{"compound": "BaAg2GeSe3S", "space_group": "Cm", "system": "+1.5% biaxial (010) strain at constant perpendicular cell length", "method": "DFT (r2SCAN)", "strain energy [meV atom⁻¹]": 3.276, "average in-plane stress (tensile positive) [GPa]": 1.395}
{"compound": "Cu6AlGe", "space_group": "P4/mmm", "method": "DFT (r2SCAN)", "mean atomic volume [A^3/atom]": 12}
{"compound": "Gd2S3-type Sc2O3", "measured": "Sc2O3 (Ia-3): band gap = 5.7 eV", "method": "DFT (r2SCAN)", "computed band gap [eV]": 2.9}
{"compound": "Mn8Co10NiPd", "space_group": "I4/mmm", "system": "at 2.5 GPa", "method": "DFT (PBEsol)", "computed band gap [eV]": 0.0}
{"compound": "Cs2ScAlF4Cl4", "space_group": "I4/mmm", "method": "hybrid DFT (HSE06)", "computed min. direct gap [eV]": 6.134}
{"compound": "LiSc4Co2", "space_group": "R-3m", "method": "DFT (PBEsol)", "computed band gap [eV]": 0.0}
{"compound": "Nb5MoMn4", "space_group": "P4/mmm", "method": "PET-OMat-S (machine-learned potential)", "mean atomic volume [A^3/atom]": 15}
{"compound": "Co4LiIn3", "space_group": "P4/mmm", "method": "DFT (PBEsol)", "density of states N(E) averaged over approximately E_F ± 0.2 eV [states/eV per atom]": 0.875, "degree of spin polarisation around E_F [%]": -49.61, "G_VRH [GPa]": 40.49, "polycrystalline Young's modulus (Hill) [GPa]": 109.7, "elastic stiffness coefficient c11 [GPa]": 134.3, "elastic stiffness coefficient c12 [GPa]": 122.1}
{"compound": "ScIr2Cd", "space_group": "Fm-3m", "method": "DFT (PBEsol)", "bulk modulus B [GPa]": 188}
{"compound": "Ta7Ni", "space_group": "I4/mmm", "system": "under 4.5 GPa", "method": "DFT (r2SCAN)", "relative change in volume ΔV/V_0 [%]": -2.084}
{"compound": "BaAuZn2Pb", "space_group": "I4mm", "method": "MACE-MPA-0 (machine-learned potential)", "G_VRH [GPa]": 11.97, "polycrystalline Young's modulus (Hill) [GPa]": 32.63, "elastic stiffness coefficient c11 [GPa]": 71.40, "elastic stiffness coefficient c12 [GPa]": 14.12, "elastic stiffness coefficient c13 [GPa]": 35.47, "elastic stiffness coefficient c33 [GPa]": 45.70}
{"compound": "Mn7Fe", "space_group": "Fm-3m", "method": "WC", "remark": "doubtful: it includes the strain energy of another functional's geometry", "ΔE_f [eV/atom]": 0.0}
{"compound": "SnGeSSe3", "space_group": "P21/m", "method": "PET-OMAD-S+D3(BJ) (machine-learned potential)", "remark": "doubtful: it relaxed to a cell whose proportions differ from the given one's by over 8%", "mean atomic volume [A^3/atom]": 21}
{"compound": "Ga2AlN2P", "space_group": "P3m1", "method": "PET-MAD-S 1.6 (machine-learned potential)", "mean atomic volume [A^3/atom]": 14}
{"compound": "As4S3Te3", "system": "sheet", "method": "DFT (LDA)", "remark": "doubtful", "electron affinity [eV]": 4.9}
{"compound": "CdO", "space_group": "P63mc", "measured": "CdO (NaCl type, Fm-3m): refractive index = 2.49 (average over various wavelengths)", "method": "SCAN", "strong-absorption onset (α = 10 μm⁻¹) [eV]": 1.674, "spectral reflectance at 589 nm [%]": 13.46, "index of refraction at 589 nm": 1.968, "absorption index k at 589 nm": 0.535, "index of refraction at 193 nm": 1.678, "absorption index k at 193 nm": 0.587}
{"compound": "α-CF4", "space_group": "C2/c", "system": "+1.5% biaxial (001) strain at constant perpendicular cell length", "method": "HSE06+D3", "computed band gap [eV]": 11.7}
{"compound": "CoCuAs", "space_group": "F-43m", "method": "PET-OMat-S (machine-learned potential)", "lowest optical-branch frequency at the BZ center (negative for an imaginary mode) [cm⁻¹]": 181.9}
{"compound": "CaCu3Si2", "space_group": "P6/mmm", "method": "rMS-RPBEl", "mean atomic volume [A^3/atom]": 15}
{"compound": "C4H6AuF6N2P", "space_group": "Pa-3", "method": "HLE16", "remark": "doubtful", "CBM effective mass [m0]": 3.06}
{"compound": "CaSnO3", "space_group": "R-3", "system": "(0001) in-plane biaxial strain of -1.5%", "method": "DFT (r2SCAN)", "CBM effective mass [m0]": 0.39}
{"compound": "HgZn4SSe4", "space_group": "I-4m2", "method": "GW (G0W0@HSE06)", "computed min. direct gap [eV]": 2.028}
{"compound": "BaCaY2O8", "space_group": "Cm", "method": "MACE-MPA-0 (machine-learned potential)", "mean atomic volume [A^3/atom]": 16}
{"compound": "Sn5ZnSe5Te", "space_group": "Pmm2", "method": "DFT (PBEsol)", "mean atomic volume [A^3/atom]": 26}